r2SCAN on HSE06 geometries gives the vacancy–hydrogen complex (V_B–H_i) in h-boron nitride (at the measured lattice, charge 0, spin 1, about C2v symmetry, nucleus: B with 3 N at 1.44 to 1.45 Å, 3.7 Å from the atom with the most spin, mean of 2 alike) an e²qQ/h for ¹¹B of 3.72 MHz and an atomic spin population (Voronoi partitioning) of 0.009 electrons.